Simulation summary

compound	space group	system	theory	remark	ballistic conductance [G₀]	ballistic conductance per cross-sectional area [×10¹⁵ S/m²]	ratio to the bulk's ballistic conductance per area	ratio to the bulk's conductivity (at the same constant relaxation time)
cubic AlPt	P213, No. 198	free-standing [111] nanowire (d = 1.09 nm), 54 atoms per repeat, as Al27Pt27, 300 K, current along the wire	PBEsol on rescaled r2SCAN geometries	not checked against measurements; partly reconstructed from the ideal cut; the k-mesh may miscount a channel	3.22	0.270	1.30	0.449